Computed values

Compound	Case	Functional	Remark	Result
cation–anion codoped Pca2₁ ZrO$_{2}$ (Ga on 6.25% of cation sites, F on 3.12% of anion sites)	stress-free, one quasi-random Zr30Ga2O62F2 cell, uniform polarization reversal with the polar and spacer layers swapping roles	DFT-LDA	not checked against measurements	switching barrier 47.1 meV per formula unit; energy of the reversed state relative to the start, with the dopants left in place 36.8 meV per formula unit; spontaneous polarization (half the charge switched along c) 49.4 μC/cm²
In$_{2}$O$_{3}$ in the amorphous phase	O atom (bonded to 4 In; 3.36 Å from the defect) at an O vacancy (charge +2; the missing O was bonded to 3 In; nearest metals In at 2.5 Å, In at 2.9 Å, In at 3.2 Å, In at 3.6 Å and In at 3.8 Å)	r²SCAN	such values missed their lab check; a learned potential made the glass; includes a lasting rearrangement of the glass	quadrupole coupling C_Q of ¹⁷O -2.65 MHz; field-gradient asymmetry η 0.45
Mo(110), with half a layer of O in threefold hollows (2×1)	band of the symmetric Mo-O stretch of O bonded to three Mo (mixed with the motion of the slab's own bonds; 8 modes per cell), 1.1 nm² cell	GGA-PBEsol	such values missed their lab check in r2SCAN+rVV10	harmonic wavenumber (intensity-weighted mean) 594 cm-1
a 3-atom Ir cluster on α-cristobalite SiO2(101) with 2.4 OSiMe3 and 2.4 OH per nm²	unreacted with the surface	rev-vdW-DF2	the same calculation in r2SCAN+rVV10 missed its lab check; may include a change of the surface itself; an atom lies within the surface; rests on an intact structure that is metastable against reacting with the surface	energy of the heaped or upright form less the flat-lying form 0.21 eV
Hf–O bond cleavage in Hf(OH)$_{3}$-OHf(OH)$_{3}$ (a cluster model of HfO$_{2}$) by H$_{2}$SO$_{4}$ in aqueous solution	3 further explicit waters, etchant at 1 mol/L, its parts already together, a path on which the metal first binds the new group	ωB97M-V/SMD//B3LYP-D4	this method missed its lab check; includes the metal's uptake of water; the metal may hold too few waters; forms with a further bridge, which can be much lower, were left out	Gibbs energy of the reactant complex relative to the separated reactants (25 °C) -143.1 kJ/mol; Gibbs energy of the first transition state relative to the separated reactants (Hf-O forms, 25 °C) -119.5 kJ/mol; Gibbs energy of the first intermediate relative to the separated reactants (with the bond whole and a new group other than water on the metal, 25 °C) -185.3 kJ/mol; Gibbs energy of the second intermediate relative to the separated reactants (with the bond whole and a new group other than water on the metal, 25 °C) -135.2 kJ/mol; Gibbs energy of the third transition state relative to the separated reactants (Hf-O breaks, 25 °C) -126.7 kJ/mol; Gibbs energy of the product complex relative to the separated reactants (25 °C) -165.4 kJ/mol
cubic gallium(III) antimonide	point defect As$_{\mathrm{Ga}}$	r²SCAN+rVV10	-	Bader charge of the As atom (defect charge +2) -0.34 e; Bader charge of the As atom (defect charge +1) -0.26 e; Bader charge of the As atom (defect charge 0) -0.19 e
gas-phase reaction Pb(OtBu)2 → Pb(OtBu) + OtBu	-	a collision-limit estimate on ωB97M(2)//PBE0-D3(BJ)	not checked against measurements	log10 of an upper bound on the high-pressure rate constant in s⁻¹ (200 °C) -11.7; log10 of an upper bound on the high-pressure rate constant in s⁻¹ (300 °C) -6.1; log10 of an upper bound on the high-pressure rate constant in s⁻¹ (400 °C) -2.2
perovskite SrZrO3	(111) film at 0% biaxial strain, space group Pnma	DFT-LDA	not checked against measurements	calculated band gap 3.79 eV
gaseous RuO3	10 Pa in 100 Pa of N2	unimolecular rate theory on r²SCAN-D4//PBE0-D3(BJ)	the same calculation in ωB97M-V missed its lab check on main-group rates; the fastest channel needs a change of spin, so may be far slower; the program warned about an electronic state	log10 of an upper bound on the total one-step unimolecular decomposition rate in s⁻¹ (100 °C) -51.0; log10 of an upper bound on the total one-step unimolecular decomposition rate in s⁻¹ (200 °C) -37.6; log10 of an upper bound on the total one-step unimolecular decomposition rate in s⁻¹ (300 °C) -28.9; log10 of an upper bound on the total one-step unimolecular decomposition rate in s⁻¹ (400 °C) -22.8
polar orthorhombic (Pca21) ZrO2 with Y on 6.25% of the cation sites and Ta on 6.25% of the cation sites	(001) film at 0% biaxial strain, one quasi-random Zr28Y2Ta2O64 cell, uniform polarization reversal with oxygen crossing the cation planes, through Pbcm	r²SCAN+rVV10	this method missed its lab check; real films switch at far lower fields	intrinsic coercive field from the path's steepest slope (forward) 14.0 MV/cm; intrinsic coercive field from the path's steepest slope (backward) 14.2 MV/cm
one Ta atom on free-standing monolayer 1H-NbS2 with one S vacancy in the upper face	-	RPBE on rev-vdW-DF2 geometries	not checked against measurements; from below, a trap on the path costs more to leave	barrier to pass through the sheet from where it lands (from above) 1.44 eV; barrier to pass through the sheet from where it lands (from below) 1.58 eV
Rh self-diffusion along the coincidence interface of Rh(111) with TiN(001)	matched at 16:11 surface cells, rotated by 4.3°, TiN strained by 2.4% and -0.8%	r²SCAN	this method missed its lab check; an idealized interface	activation energy including any defect formation (along [-101]) 2.09 eV; activation energy including any defect formation (along [1-21]) 2.09 eV; activation energy in the easiest direction minus the bulk's -1.62 eV
NH$_{2}$/NH-terminated amorphous Si$_{3}$N$_{4}$ (4.3 NH$_{2}$/nm², 4.3 NH/nm²)	bis(ethylcyclopentadienyl)ruthenium adsorbed on a full inhibitor layer of benzoic acid (bound by PhCOOH + NH2* → C7H5O2* + NH3; 4.3 per nm²), 1.16 nm² cell, gas at 10 Pa	transition-state theory on HSE06-D3(BJ)//r²SCAN+rVV10	not checked against measurements; one patch of a glass that a learned potential made; the slab has a lower form; with estimated vibrations	log10 of the equilibrium fractional coverage by the intact molecule, ignoring reactions (250 °C) -8.0
unsupported (111) nanosheet comprising 5 cationic layers of orthorhombic Pbcn-ZrO$_{2}$	indexed on a 5.0 × 5.6 × 5.2 Å cell, with 2 × (O replaced by 2 F) on each face per 48 Å² cell	r²SCAN+rVV10	not checked against measurements; the Pbcn crystal isn't quite a minimum	surface stress along the cell's 7.22 Å edge (positive if tensile) 0.71 N/m; surface stress perpendicular to the cell's 7.22 Å edge (positive if tensile) 1.16 N/m; magnitude of the shear surface stress along the cell's 7.22 Å edge 0.34 N/m
amorphous Al$_{2}$O$_{3}$ film surface with an areal OH density of 7.2/nm²	reaction acetone → acetone* (bound by its C and its O), 1.11 nm² cell	rev-vdW-DF2//r²SCAN+rVV10	r2SCAN+rVV10 missed its lab check on barriers; a lower path may exist; one patch of a glass that a learned potential made; the slab has a lower form	transition-state energy (relative to the separated reactants) 0.07 eV
4H-SiC(0001), with one OH on each top Si atom	etch step (*C)3Si(OH) + HF(g) + HF(g) → (*C)3SiF + HF(g) + H2O(g) (HF replacing OH, with a second HF as the proton's relay), 0.98 nm² cell	ωB97M-V//r²SCAN+rVV10 with a CCSD(T) cluster correction	r2SCAN+rVV10 missed its lab check on barriers; on the hexagonally stacked one of this polytype's two terraces	activation barrier (from the adsorbed state) 2.15 eV; transition-state energy (relative to the separated reactants) 1.22 eV; reverse barrier (from the adsorbed products) 2.25 eV